Within DD-PBE0 on HSE06 geometries, the vacancy–In complex (VSi–InSi) in elemental silicon-I (charge 0, spin 1/2, about C2h symmetry, nucleus: Si with 3 Si at 2.35 to 2.38 Å and 1 In at 2.86 Å, with the most spin, mean of 2 alike) (remark: sensitive to the k-mesh; the isotropic part lacks core polarization) is found to have an isotropic part of the ²⁹Si hyperfine tensor of -164 MHz and a b(²⁹Si) (A∥ = a + 2b) of -20.3 MHz.